| Compound | Symmetry | Theory | Result |
|---|---|---|---|
| Fe2Ni5Ga | Fmmm | r²SCAN | closest Fe–Ni contact distance 2.47 Å; closest Ni–Ga contact distance 2.50 Å; shortest Ni–Ni distance 2.50 Å |
| Tl2CrSnBr6 | P-1 | r2SCAN+U+rVV10 | closest Cr–Br contact distance 2.55 Å; closest Sn–Br contact distance 2.92 Å; closest Tl–Br contact distance 3.33 Å |
| C₁₅H₁₃Cl₄N₃Zn | Imm2, orthorhombic | r2SCAN+rVV10 | closest N–H contact distance 1.03 Å; closest H–C contact distance 1.08 Å; closest N–C contact distance 1.33 Å; closest Zn–Cl contact distance 2.26 Å |
| Sr₃CaSb₂S | Immm, orthorhombic | r2SCAN+rVV10 | closest Ca–S contact distance 2.60 Å; closest Sr–S contact distance 2.70 Å; closest Sr–Sb contact distance 3.29 Å |
| Sr₄GeSi₃ | Pmm2, orthorhombic | r²SCAN | shortest Si–Si distance 2.50 Å; closest Ge–Si contact distance 2.55 Å; closest Sr–Ge contact distance 3.26 Å; closest Sr–Si contact distance 3.27 Å |
| La₂Ag₅Cl₁₂ | P1̄, triclinic | r2SCAN+rVV10 | closest Ag–Cl contact distance 2.51 Å; closest La–Cl contact distance 2.77 Å |
| YMg₃Ag₂ | P6/mmm, hexagonal | r²SCAN | closest Mg–Ag contact distance 2.83 Å; closest Y–Ag contact distance 3.29 Å |
| Ni7Pt2Cu | P-1 | r²SCAN | shortest Ni–Ni distance 2.49 Å; closest Ni–Pt contact distance 2.51 Å; closest Ni–Cu contact distance 2.53 Å |
| LiCaMnH₈ | I4̄, tetragonal | r²SCAN | closest Mn–H contact distance 1.53 Å; closest Li–H contact distance 2.02 Å; closest Ca–H contact distance 2.22 Å |
| C₄H₁₂N₂O₁₀Se₂V₂ | P2₁/c, monoclinic | r2SCAN+rVV10 | closest N–H contact distance 1.04 Å; closest H–C contact distance 1.09 Å; closest V–O contact distance 1.62 Å; closest O–Se contact distance 1.69 Å; closest H–O contact distance 1.73 Å |
| ScPt₃ | P6₃/mmc, hexagonal | r²SCAN | shortest Pt–Pt distance 2.74 Å; closest Sc–Pt contact distance 2.81 Å |
| Nd4Ga2O9 | P21/c | r²SCAN | closest Ga–O contact distance 1.81 Å; closest Nd–O contact distance 2.31 Å |
| K₅HF₄ | R3̄m, rhombohedral | r²SCAN | closest K–F contact distance 2.67 Å; closest K–H contact distance 2.76 Å |
| Na₃YTi₂Te₆ | C2/m, monoclinic | r2SCAN+rVV10 | closest Ti–Te contact distance 2.85 Å; closest Y–Te contact distance 3.05 Å; closest Na–Te contact distance 3.09 Å |
| C16H10BrNO3 | P-1 | r2SCAN+rVV10 | closest H–N contact distance 1.02 Å; closest C–H contact distance 1.08 Å; closest C–O contact distance 1.22 Å; shortest C–C distance 1.35 Å; closest C–Br contact distance 1.91 Å |
| Mg₃FePt₄ | P4/mmm, tetragonal | r²SCAN | closest Fe–Pt contact distance 2.63 Å; closest Mg–Pt contact distance 2.74 Å |
| UBi | R3̄m, rhombohedral | r2SCAN+rVV10 | closest U–Bi contact distance 3.21 Å |
| CaCdI₄ | C2/m, monoclinic | r2SCAN+rVV10 | closest Cd–I contact distance 3.01 Å; closest Ca–I contact distance 3.10 Å |
| Li₃PaGe₂Se₆ | C2/m, monoclinic | r²SCAN | closest Pa–Se contact distance 2.77 Å; closest Ge–Se contact distance 2.80 Å; closest Li–Se contact distance 2.81 Å |
| RbHTe | Amm2, orthorhombic | r2SCAN+rVV10 | shortest H–H distance 0.75 Å; shortest Te–Te distance 2.82 Å; closest Rb–H contact distance 3.06 Å |
| ZrCo3Ga2 | P-3m1 | r²SCAN | closest Co–Ga contact distance 2.44 Å; closest Zr–Co contact distance 2.59 Å |
| K2NaInBr4 | P2/m | r2SCAN+rVV10 | closest Na–Br contact distance 3.06 Å; closest K–Br contact distance 3.19 Å; closest In–Br contact distance 3.24 Å |
| Ti₃N₂ | P3̄m1, trigonal | r²SCAN | closest Ti–N contact distance 2.06 Å |
| Y₃Ir₂PdAl₃ | P6̄2m, hexagonal | r²SCAN | closest Pd–Al contact distance 2.65 Å; closest Ir–Al contact distance 2.72 Å; closest Y–Ir contact distance 2.92 Å |